Computed values

Compound  Space group  Functional  450 nm reflectance [%]  550 nm reflectance [%]  633 nm reflectance [%]  650 nm reflectance [%]
tetragonal Sc₂MgPd₉  P4/mmm  r2SCAN  69  59  48  46
monoclinic Sr₄In₅Ge₂  P2/m  r2SCAN  53  50  47  47
Mg4ZrAg  P4/mmm  r2SCAN  67  61  62  61
trigonal SrYPt₂Ga₂  P-3m1  r2SCAN  40  57  64  64
hexagonal SmMgGa  P-62m  r2SCAN  54  62  60  60
CaFe4As3  Pnma  r2SCAN  38  45  48  49
orthorhombic Ba₃Zn₁₀In  Immm  r2SCAN  64  69  67  67
TiIr2Cu  P4/mmm  r2SCAN  66  65  61  60
tetragonal MoMnGe  I4/mmm  r2SCAN  46  49  47  48
tetragonal WCrIr₆  P4/mmm  r2SCAN  64  63  61  61
La4RhPt2  C2/m  r2SCAN  44  46  47  48
BaNi2P3  Cmcm  r2SCAN  31  48  52  52
orthorhombic Ti₅As₂S  Pbam  r2SCAN  50  56  54  55
orthorhombic Sc₆Ir₅Sn  Immm  r2SCAN  31  42  56  59
hexagonal MgZnSn  P6₃mc  r2SCAN  70  71  67  65
tetragonal Cu₂AuAsSe₄  I-42m  r2SCAN  35  41  36  34
tetragonal BaNiSi  P4/nmm  r2SCAN+rVV10  37  44  44  46
hexagonal Mn₄GeC₂As  P-6m2  r2SCAN  52  51  51  51
monoclinic La₄PdPtI₂  P2/m  r2SCAN+rVV10  29  31  37  39
cubic TiTaNbRh  F-43m  r2SCAN  65  69  69  68
Mg3Ir4Sn  Pmmm  r2SCAN  49  53  52  52
cubic Laves phase lanthanum dialuminide  Fd-3m  r2SCAN  59  63  57  58
tetragonal TiNbRhIr  I-4m2  r2SCAN  58  58  56  56
tetragonal Cu₉ZnAl₂  P4/mmm  r2SCAN  48  56  89  91
HfFePtAl  F-43m  r2SCAN  46  41  41  41
orthorhombic LaSbTe  Pnma  r2SCAN+rVV10  40  33  40  42
hexagonal Ti₂PtAuAl₂  P-6m2  r2SCAN  46  52  54  54
tetragonal Ca₄YAg₅  P4/mmm  r2SCAN  48  60  62  61
Pd2SnSb  P-6m2  r2SCAN  56  68  67  66
tetragonal SrRh₂Ga₂  P4/nmm  r2SCAN  55  58  61  61
monoclinic FeNi₃  C2/m  r2SCAN  64  64  64  64
CaPd2Sb  R-3m  r2SCAN  27  47  59  61